First-principles data

Calculations on a C atom (in C6H16HfN2; bonded to 2 H, N and C; one of 2 alike) of the adsorbed product of the step O-Hf(NEtMe)3* + H → O-Hf(NEtMe)2* + HNEtMe (earlier: Hf(NEtMe)4 binds at O-H and loses NEtMe as HNEtMe) on SiO₂(101) (α-cristobalite, single SiOH: 4.9 nm⁻²) (adsorption density 0.61 nm⁻²) with HSE06 ΔSCF on r2SCAN+rVV10 geometries (remark: its lab check passed, but had no case like this; the product may have lower forms) yield a C 1s BE (vs. E_vac of the adsorbate-free surface, one-point calibration to experiment) of 290.87 eV.